Al6Co5 (101) surface [Immm, #71]
functional: r2SCAN
work function: 4.25 eV

BaLaGa3O7 [Cmm2]
functional: strained cells' levels (r2SCAN, without spin-orbit coupling)
electrons' deformation potential: 2.4 eV

Gd2Mo3O12 [C2/c], (110) surface
functional: r2SCAN+U
surface energy: 0.63 J/m²

MgYbGe [Pnma, #62]
functional: r2SCAN
bulk modulus: 56 GPa

Ag2HgSiSe2S2 [P1]
functional: r2SCANh
computed least direct gap: 1.89 eV
density: 5.81 g/cm³
energy above competing phases: 29 meV/atom

CrLiNaO4 [Cmcm, #63]
functional: r2SCAN+U
net magnetic moment: 0.00 μB per atom

MgCu2SiSe2S2 [C2, #5]
functional: HSE06
computed least direct gap: 2.50 eV

PdWTi2 (110) surface [Fm-3m, #225]
functional: r2SCAN
surface energy: 2.43 J/m²